Computed values

When a C atom (bonded to 3 H and Ga; one of 3 alike) of intact adsorbed GaMe3 on trimethylsilylated α-cristobalite SiO2(101) (2.4 OSiMe3/nm², 2.4 OH/nm²) (surface coverage 0.61 nm⁻²) is calculated with r2SCAN ΔSCF on r2SCAN+rVV10 geometries (remark: not checked against measurements; one of several forms of this termination), the C 1s core-level shift relative to C bonded to 3 H and Ga in gas-phase GaMe3 is -1.49 eV, the initial-state part of the C 1s shift (relative to C bonded to 3 H and Ga in gaseous GaMe3) is -0.61 eV and the final-state (screening) part of the C 1s shift (relative to C bonded to 3 H and Ga in gaseous GaMe3) is -0.88 eV.